Calculated properties

Task: estimate the r2SCAN+U+rVV10 result for Bi2CoGaO6 in P21/m (spin-unpolarized).
Answer: volume per atom 13 A^3/atom